Computed values

fluorite-type lutetium dihydride, neutral lutetium monovacancy, 24-atom simulation cell, Lu-rich chemical potentials
functional: r2SCAN+D3(BJ)
remark: doubtful: it includes the strain energy of another functional's geometry
E$_f$: 3.57 eV

Ga$_2$TlLa$_3$Mg$_3$ in P3, neutral lanthanum-on-magnesium antisite, 27 atoms per supercell, pure elements as reference
functional: PET-OMat-S (machine-learned potential)
E$_f$: 0.61 eV

Sn$_2$SO$_3$ in R$\bar{3}$m, neutral tin monovacancy (6-fold site), 24 atoms per supercell, pure elements as reference
functional: r2SCAN meta-GGA
E$_f$: 10.13 eV

Al$_5$Ti$_2$ in R$\bar{3}$m, neutral oxygen interstitial, 28-atom simulation cell, Ti-rich chemical potentials
functional: DFT (PBEsol)
E$_f$: -5.70 eV

ReWO$_6$ in Cmmm, neutral oxygen monovacancy (site 6 of 6), 24 atoms per supercell, pure elements as reference
functional: DFT (PBEsol)
E$_f$: 4.01 eV

ZnMgO$_2$ in R3m, neutral magnesium-on-zinc antisite, 28 atoms per supercell, pure elements as reference
functional: MACE-MPA-0 (machine-learned potential)
E$_f$: -2.33 eV

NbTaN$_2$ in P$\bar{3}$m1, neutral niobium monovacancy, 32 atoms per supercell, pure elements as reference
functional: DFT (PBEsol)
E$_f$: 2.30 eV

Al$_3$N$_2$P in P3m1, neutral aluminum monovacancy (site 3 of 6), 36 atoms per supercell, pure elements as reference
functional: DFT (PBE)
E$_f$: 4.67 eV

HfZr4C2N3 in Cm, neutral Zr vacancy (site 3 of 4), 30-atom cell, from the pure elements
functional: DFT (PBE)
E$_f$: 4.54 eV

Mo2VReS8 in Pmm2, neutral Mo-on-S antisite (next to 2 Mo and 1 Re), 24-atom cell, from the pure elements
functional: rev-vdW-DF2
E$_f$: 2.76 eV

B$_2$AsSb in P$\bar{4}$m2, neutral antimony monovacancy, 32 atoms per supercell, pure elements as reference
functional: r2SCAN meta-GGA
remark: doubtful: it includes the strain energy of another functional's geometry
E$_f$: 5.14 eV

AlInAsSb in R3m, neutral aluminum monovacancy, 28 atoms per supercell, pure elements as reference
functional: revTPSS
remark: doubtful: it includes the strain energy of another functional's geometry
E$_f$: 0.96 eV